Al2BiTe4 [P-4n2, tetragonal] by r2SCAN+rVV10 => formation enthalpy -0.31 eV/atom
ThNiO3 [Pnma, orthorhombic] by r2SCAN+U => formation enthalpy -2.97 eV/atom
MoHf3N6 [Ia-3, cubic] by r²SCAN => formation enthalpy -1.36 eV/atom
MgTaAs2 [P63/mmc] by r²SCAN => formation enthalpy -0.57 eV/atom
ordered Ba0.5Ca0.5Te [Fd-3m, cubic] by r2SCAN+rVV10 => formation enthalpy -2.00 eV/atom
Mo2ZnO4 [Pbcm, orthorhombic] by r2SCAN+U => formation enthalpy -1.80 eV/atom
TlNi14Nb4Te2 [I4/mmm, tetragonal] by r²SCAN => formation enthalpy -0.24 eV/atom
Zn2NiBa3 [Cmcm, orthorhombic] by r²SCAN => formation enthalpy -0.09 eV/atom
Sr2Ni2SiP [Cmc21] by r²SCAN => formation enthalpy -0.78 eV/atom
SnSrAs2 [I4/mcm, tetragonal] by r2SCAN+rVV10 => formation enthalpy -0.75 eV/atom
BeCd3Se4 [P-43m, cubic] by r2SCAN+rVV10 => formation enthalpy -0.74 eV/atom
PtWTa [P4/nmm, tetragonal] by revTPSS => formation enthalpy -0.28 eV/atom